Task: estimate the PBEsol result for Al1 Ga3 N2 P2 (space group No. 6).
Answer: mean distance from Ga to its nearest neighbour 1.994 Å and mean distance from Al to its nearest neighbour 1.955 Å

Q: What does PBEsol give for a neutral O vacancy (site 3 of 4) in GeSiO4 (space group P21) (24-atom cell)?
A: The mean outward shift of the defect site's first shell of neighbours is -0.305 Å.

Task: estimate the rigid-ion Morse (force field) result for Ge2 O6 Zr1 (space group No. 21).
Answer: highest zone-centre vibration of the computed cell 1058 cm⁻¹

Task: estimate the r²SCAN+rVV10 result for the niobium tungsten molybdenum sulfide Nb2WMoS8 (space group No. 25).
Answer: lattice constant a 3.259 Å, lattice constant b 12.12 Å and lattice constant c 5.646 Å

Task: estimate the PBE result for a (001)-oriented surface of C49-TiSi2 (5.3 Å thin film).
Answer: density of states within about 0.2 eV of the Fermi level 0.484 states/eV per atom

Task: estimate the WC result for C1 In2 O1 (space group No. 160).
Answer: density of states within about 0.2 eV of the Fermi level 0.209 states/eV per atom

Q: What does r²SCAN+D3(BJ) give for the gallium aluminum phosphide Ga3AlP4 (space group No. 121) (remark: doubtful: it includes the strain energy of another functional's geometry)?
A: The energy of formation is -0.6 eV/atom.

Task: estimate the LDA result for a (110)-oriented surface of Heusler Ni2MnSn (4.3 Å thin film).
Answer: density of states within about 0.2 eV of the Fermi level 0.790 states/eV per atom, spin polarisation near the Fermi level -16.97 % and largest spin moment on one atom 3.897 μB